crystal & symmetry & case & experiment & method & remark & result \\
\hline
a free-standing (010) film of 5 cation layers cut from polar orthorhombic (Pca21) Hf0.5Zr0.5O2 & - & polar axis c, Hf and Zr in alternate planes, bare & - & r2SCAN+rVV10 & not checked against measurements; it may have no barrier to the lower form; only metastable & surface energy σ (mean of both faces) 2.24 J/m2; relative energy with the bulk monoclinic (P21/c) phase set to zero 782.7 meV per cation; E_rel with respect to the lowest minimum located for this film 142 meV per cation; magnitude of the vacuum-level step across the film 0.17 eV \\
(010) slab in vacuum with 12 cation layers cleaved from bulk θ-Al2O3 (space group C2/m) & - & indexed on a 11.8 × 2.9 × 5.6 Å cell, bare & - & one-shot HSE06 on r2SCAN+rVV10 orbitals and geometries & not checked against measurements & surface energy σ (mean of both faces) 1.72 J/m2; energy relative to the bulk α (corundum, R-3c) phase 331.3 meV per cation \\
a free-standing (111) film of 5 cation layers cut from monoclinic (P21/c) ZrO2 & - & with 3 HCl taken up on each face per 49 Å² cell & - & one-shot HSE06 on r2SCAN+rVV10 orbitals and geometries & not checked against measurements & surface energy σ (mean of both faces, relative to the crystal and free HCl at 0 K) 0.01 J/m2; energy with respect to the bulk monoclinic (P21/c) phase and isolated HCl at 0 K 4.2 meV per cation \\
Ni (nickel) & Fm-3m, #225 & (301) face, unreconstructed, vicinal to (100) & Ni (Fm-3m): mean surface energy 1.82 J/m² & RPBE on rescaled PBEsol geometries & not checked against measurements & surface energy σ 2.11 J/m2 \\
Ir & Fm-3m & (3 3 -1) surface, unreconstructed, vicinal to (110) & - & PBEsol & not checked against measurements & surface energy σ 3.15 J/m2 \\
TiN (titanium(III) nitride) & Fm-3m, #225 & (335) face, unreconstructed, vicinal to Ti-ended (111), lowest-energy edge termination in PBEsol at midway chemical potentials, whose least coordinated atom is N with 3 neighbours, with 1.3 more N atoms per period than the crystal and its terraces would have & - & PBEsol & not checked against measurements & surface energy σ (chemical potentials midway between the pure elements' limits) 3.42 J/m2 \\
Co (cobalt metal) & P63/mmc, #194 & (20-23) face, unreconstructed, terrace ending in a close pair of planes, vicinal to (10-11), second lowest-energy edge termination in PBEsol, whose least coordinated atom is Co with 7 neighbours & Co (Fm-3m): mean surface energy 2.282 J/m² (high temperature, near melting point) & r2SCAN+rVV10 on rescaled PBEsol geometries & not checked against measurements; a single point with large forces left, so relaxing it would change the energy & surface energy σ 2.97 J/m2 \\
a free-standing (100) film of 6 cation layers cut from rutile (P42/mnm) TiO2 & - & 2×2 cell, with 1 × (3 O replaced by 2 N) on each face per 54 Å² cell & - & one-shot HSE06 on r2SCAN+rVV10 orbitals and geometries & not checked against measurements & surface energy σ (mean of both faces, relative to the crystal and free NH3 and H2O at 0 K) 2.04 J/m2; energy of the substituted film plus released H2O minus that of the bare film plus consumed NH3, per 3 O replaced by 2 N 4.346 eV; change in ionization potential relative to the bare film (from the bulk VBM, averaged over both surfaces) -0.31 eV \\
a free-standing (01-11) film of 6 cation layers cut from hexagonal (P-3m1) La2O3 & - & indexed on a 3.9 × 3.9 × 6.1 Å cell, 2×1 cell, with 3 NH3 taken up on each face per 55 Å² cell & - & PBEsol on r2SCAN+rVV10 geometries & not checked against measurements & surface energy σ (mean of both faces, relative to the crystal and free NH3 at 0 K) 0.21 J/m2; energy relative to bulk h-phase (P-3m1) and molecular NH3 at 0 K 58.5 meV per cation; [E(slab + n NH3) − E(bare slab) − n E(NH3)]/n -0.586 eV \\
free-standing fluorite (Fm-3m) CeO2(111) slab with 6 cation layers & - & 1×2 cell, bare & - & LDA on r2SCAN+rVV10 geometries & not checked against measurements & surface energy σ (mean of both faces) 1.02 J/m2; excess energy over bulk cubic fluorite (Fm-3m) 270.2 meV per cation; magnitude of the vacuum-level step across the film 0.00 eV \\
free-standing (011) slab of nonpolar orthorhombic (Pbcn) HfO2 with 8 cation layers & - & indexed on a 4.9 × 5.7 × 5.2 Å cell, with 3 H2O taken up on each face per 38 Å² cell & - & r2SCAN+rVV10 & this method missed its lab check & surface energy σ (mean of both faces, relative to the crystal and free H2O at 0 K) -0.12 J/m2; [E(slab + n H2O) − E(bare slab) − n E(H2O)]/n -1.723 eV \\
substrate-free film of 8 cation planes cut parallel to (100) from a halite-type GaN crystal (Fm-3m) & - & 2×2 cell, with 2 H2O taken up on each face per 36 Å² cell & - & one-shot HSE06 on r2SCAN+rVV10 orbitals and geometries & the same calculation in r2SCAN+rVV10 missed its lab check; it may have no barrier to the lower form; only metastable & surface energy σ (mean of both faces, relative to the crystal and free H2O at 0 K) -1.35 J/m2; [E(slab + n H2O) − E(bare slab) − n E(H2O)]/n -2.633 eV \\
free-standing (10-10)-cut membrane of corundum-structured Ga2O3 (R-3c) comprising 10 cationic layers & - & indexed on a 5.0 × 5.0 × 13.4 Å cell, bare & - & one-shot HSE06 on r2SCAN+rVV10 orbitals and geometries & not checked against measurements & surface energy σ (mean of both faces) 1.57 J/m2; energy with respect to the bulk β phase (space group C2/m) 401.9 meV per cation; parent-phase energy relative to β (C2/m) 72.4 meV per cation \\
a free-standing (110) film of 4 cation layers cut from rutile (P42/mnm) GeO2 & - & 2×1 cell, with 2 NH3 taken up on each face per 36 Å² cell & - & PBEsol on r2SCAN+rVV10 geometries & not checked against measurements & surface energy σ (mean of both faces, relative to the crystal and free NH3 at 0 K) -0.21 J/m2; E − E(bulk P42/mnm rutile + free NH3) at 0 K -60.0 meV per cation; [E(slab + n NH3) − E(bare slab) − n E(NH3)]/n -1.356 eV \\
Rh (elemental rhodium) & Fm-3m, #225 & (110) face, unreconstructed & - & PBEsol & not checked against measurements & surface energy σ 2.88 J/m2 \\
a free-standing (100) film of 6 cation layers cut from body-centred tetragonal (P42/mnm) AlN & - & indexed on a 5.3 × 5.3 × 3.1 Å cell, 2×1 cell, with 2 H2O taken up on each face per 33 Å² cell & - & LDA on r2SCAN+rVV10 geometries & the same calculation in r2SCAN+rVV10 missed its lab check & surface energy σ (mean of both faces, relative to the crystal and free H2O at 0 K) -1.03 J/m2; [E(slab + n H2O) − E(bare slab) − n E(H2O)]/n -2.868 eV \\